First-principles data

* GaAlSe₃, freestanding sheet: HISS ionisation energy 7.08 eV